Task: estimate the DFT-HSE06 result for interstitial F in cristobalite-like germanium(IV) selenide (I$\bar{4}$2d, tetragonal).
Answer: closest fluorine–germanium distance, charge state +1 1.79 angstrom and closest fluorine–germanium distance, charge state -1 1.85 angstrom

Q: What does DFT-HSE06 give for a F substitutional on S in ordered GeSe$_{0.75}$S$_{0.25}$ (P$\bar{1}$, triclinic) (an ordered alloy)?
A: The closest fluorine–germanium distance, charge state +1 is 2.04 angstrom, the magnitude of the F displacement from its lattice site for defect charge +1 is 0.73 angstrom, the closest fluorine–germanium distance, charge state -1 is 1.85 angstrom and the magnitude of the F displacement from its lattice site for defect charge -1 is 0.74 angstrom.